DFT results

HSE06 hybrid DFT gives Mg3HgO4 [Pmmm] a computed VBM–CBM gap of 1.24 eV.

GGA-PBEsol predicts that Cu$_{3}$Au$_{3}$Ga$_{2}$ [No. 69] has a density of states N(E) averaged over approximately E$_{F}$ ± 0.4 eV of 0.317 states/eV per atom and an ω$_{max}$(Γ) of the simulation cell of 203.9 1/cm.

r2SCAN+rVV10 gives ordered ZrS$_{1.5}$Te$_{0.5}$ [No. 156] a V/N of 24.8 A^3/atom.

r2SCAN+rVV10 gives ordered BiAsS$_{0.5}$Te$_{2.5}$ [No. 160] (remark: without LO-TO splitting) a highest Γ-point phonon frequency of 224 1/cm.

rVV10 gives RbVOBr$_{3}$Cl [No. 1] (remark: without LO-TO splitting) a highest Γ-point phonon frequency of 957 1/cm.

HSEsol predicts that cubic LaFeO3 [Pm-3m] (remark: doubtful) has a computed VBM–CBM gap of 0.93 eV.

DFT-LDA gives lithium stannate (Li$_{2}$SnO$_{3}$) [No. 65] (+2.4% uniaxial strain along [100]) a strain energy per atom of 4.428 meV per atom and a uniaxial stress (tension positive) of 5.513 GPa.

HSE06 hybrid DFT gives Fe$_{3}$Sn$_{2}$Pb [No. 187] a lowest ω$_{opt}$(Γ) (< 0 if imaginary) of 66.19 1/cm.